Computed values

Compound; Symmetry; Case; Theory; Remark; Result
orthorhombic TiCuNaS3; Pnma; Cu vacancy, in the growth limit that most favours this defect; r2SCAN with HSE06 band edges; further charges may be stable; ΔH_f (E_F = E_VBM + E_g/2) 0.07 eV
ThSi2-type YSi2; I41/amd; dilute Ge solute; DFT (r2SCAN); it replaces Si; "solution energy referenced to the solute chemical potential at saturation 0.21 eV; solute-induced volume change 3.7 Å³ per solute atom; maximum binding energy between the solute and a neighbouring vacancy 0.34 eV"
tetragonal InAgSe2; -; Se vacancy, in the growth limit that most favours this defect; r2SCAN+rVV10 with HSE06 band edges; -; ΔH_f (E_F = E_VBM + E_g/2) 1.55 eV
tetragonal TaGaSr2O6; I4/m; O-site F, 8h site at (0.22, 0.28, 0); r2SCAN with HSE06 band edges; further charges may be stable; "(0/+1) CTL above the VBM 4.66 eV; (0/+1) CTL below the CBM 1.00 eV"
alpha-Al2O3; R-3c; complex of Al-site Ge and Al-site Zr; hybrid DFT (HSE06); "some electrons of Ge_Al–Zr_Al(-4) may be the host's own; Ge_Al–Zr_Al(-4) may not be converged; the host may rearrange around Ge_Al–Zr_Al(-4); shallow levels aren't counted"; min. stable charge state -4 e
triclinic C13H13AgN4O3S (010); P-1; top layer H, then 2 H and C; r2SCAN+rVV10; -; average surface stress (f_xx + f_yy)/2 (positive in tension) 0.1 N/m
CaSn(BO3)2; R-3; N on O's site; hybrid DFT (HSE06); -; "(+1/+2) CTL above the VBM 1.09 eV; (+1/+2) CTL below the CBM 4.79 eV; (0/+1) CTL above the VBM 1.78 eV; (0/+1) CTL below the CBM 4.10 eV; (-1/0) CTL above the VBM 3.15 eV; (-1/0) CTL below the CBM 2.73 eV"
tetragonal SnZnAg2S4; I-4; Ag vacancy, direct coordinates 0 0.5 0.25, Wyckoff symbol 2c; hybrid DFT (HSE06); -; "(0/+1) CTL above the VBM 0.07 eV; (0/+1) CTL below the CBM 1.56 eV; (-1/0) CTL above the VBM 0.08 eV; (-1/0) CTL below the CBM 1.55 eV"